Simulation summary

1. CrMoCN in P3m1: BEEF-vdW average DOS within approximately ±0.2 eV of the Fermi level 0.402 states/eV per atom